Computed values

When Zr2PtSi2 (space group Immm) is calculated with r²SCAN, the crystal density is 8.51 g cm⁻³, the energy above the convex hull of competing phases is 34 meV/atom, the cohesive energy of the solid is 6.37 eV atom⁻¹ and the Fermi-level density of states is 0.48 per eV per atom. As measured, InVO4 (phase not stated) has a density of 4.61 g/cm³ (crystalline phase). When indium vanadate-V is calculated with r2SCAN+rVV10, the crystal density is 5.85 g cm⁻³, the energy above the convex hull of competing phases is 29 meV/atom and the cohesive energy of the solid is 5.45 eV atom⁻¹. Experiment gives K2WO4 (monoclinic, C2/m) a density of 4.208 g/cm³. When K2WO4 (space group Pnma) is calculated with r2SCAN+rVV10, the crystal density is 4.23 g cm⁻³, the energy above the convex hull of competing phases is 19 meV/atom and the cohesive energy of the solid is 5.46 eV atom⁻¹. When Mg3Ti9O20 (space group Cm) is calculated with r²SCAN, the crystal density is 3.75 g cm⁻³, the energy above the convex hull of competing phases is 0 meV/atom, the cohesive energy of the solid is 6.52 eV atom⁻¹ and the Fermi-level density of states is 0.19 per eV per atom. When Zr2Fe2Ni5 (space group C2/m, no. 12) is calculated with r²SCAN, the crystal density is 8.28 g cm⁻³, the energy above the convex hull of competing phases is 36 meV/atom, the cohesive energy of the solid is 5.20 eV atom⁻¹ and the Fermi-level density of states is 0.56 per eV per atom. We ran r²SCAN on Ba3Al2O6 (space group I4/mmm) and found that its crystal density is 5.73 g cm⁻³, its energy above the convex hull of competing phases is 144 meV/atom and its cohesive energy of the solid is 5.77 eV atom⁻¹. We ran r²SCAN on Ga2SiTe (space group I-42d, no. 122) and found that its crystal density is 4.75 g cm⁻³, its energy above the convex hull of competing phases is 25 meV/atom and its cohesive energy of the solid is 3.35 eV atom⁻¹. We ran r²SCAN on Tb2Ni2In (space group Cmmm) and found that its crystal density is 8.99 g cm⁻³, its energy above the convex hull of competing phases is -35 meV/atom and its Fermi-level density of states is 0.53 per eV per atom. We ran r²SCAN on Sr2LuBiO6 (space group P21/c) (no spin) and found that its crystal density is 7.50 g cm⁻³ and its cohesive energy of the solid is 5.40 eV atom⁻¹. Experimentally, MoO3 (molybdite, Pnma) has a density of 4.71 g/cm³ (299 K, X-ray density). Experimentally, MoO3 (rhombic, Pnma) has a cohesive energy of 5.5367 eV per atom (0 K). When beta′-MoO3 (space group P21/c) is calculated with r²SCAN, the crystal density is 4.46 g cm⁻³, the energy above the convex hull of competing phases is -33 meV/atom and the cohesive energy of the solid is 5.61 eV atom⁻¹. When GdCu6O8I (space group Fm-3m, no. 225) is calculated with r2SCAN+U, the crystal density is 6.56 g cm⁻³, the energy above the convex hull of competing phases is 44 meV/atom and the Fermi-level density of states is 0.21 per eV per atom. We ran r2SCAN+rVV10 on Mg2InSbN4 (space group Pmn21, no. 31) and found that its crystal density is 5.12 g cm⁻³, its energy above the convex hull of competing phases is -1 meV/atom and its cohesive energy of the solid is 4.03 eV atom⁻¹.